Computed values

1. the reaction MoH* + H* → Mo* + H2* on Mo(110): r2SCAN+rVV10//rev-vdW-DF2 (remark: the same calculation in rev-vdW-DF2 missed its lab check; only an estimate, as no saddle converged) activation barrier from the separately adsorbed reactants 1.11 eV
2. the reaction CH3C(C)CHC(C)CH2* + O* → CH3C(C)CHC(C)CH* + OH* on Ru(0001): rev-vdW-DF2 (remark: this method missed its lab check) activation barrier from the separately adsorbed reactants 1.78 eV